According to r²SCAN, monoclinic CaSrNaGeN3 (space group C2/m) has a bulk modulus B of 86 GPa.

According to r²SCAN, tetragonal Rb10O (space group P4/m) (without spin polarization) has a heat of formation of -0.28 eV/atom.

According to HSEsol, cubic Sn2Cu3Si3P6 (space group I-43m) has a heat of formation of -0.17 eV/atom.

According to r2SCAN+rVV10, RbHg3Cd3GeAs3S12 (space group R3) has a calculated minimum direct band gap of 2.20 eV.

At the r2SCAN+D4 level, trigonal Ge2Si5As (space group P-3m1) (temperature: 300) shows a r2SCAN-BTE phonon thermal conductivity at room temperature, maximised over all directions of 47.03 W/mK, a mean κ_lat at room temperature with no phonon–isotope scattering (r2SCAN phonon BTE) of 35.95 W/mK, a fractional four-phonon contribution to the inverse lifetime of heat-carrying phonons at room temperature from Boltzmann transport theory at the r2SCAN level of 6.0 %, a mean free path above which phonons carry half of the heat at room temperature (Boltzmann transport, r²SCAN) of 97.0 nm, a r2SCAN phonon thermal conductivity in the a direction at room temperature from Boltzmann transport theory of 47.03 W/mK and a r2SCAN lattice thermal conductivity κL in the b direction at room temperature from the phonon Boltzmann equation of 47.03 W/mK.

At the r2SCAN+rVV10 level, monoclinic ZrLu2S5 (space group C2/c) shows a crystallographic density Dx of 5.32 g/cc, an energy above the convex hull of competing phases of 57 meV atom⁻¹ and an E_coh of 5.89 eV/atom.

According to HSE, monoclinic SnAs (space group C2/m) has a heat of formation of -0.06 eV/atom.

According to r²SCAN, the (111) face of cubic Rh2Sb (space group Fm-3m) has a surface energy σ of 1.47 J/m2.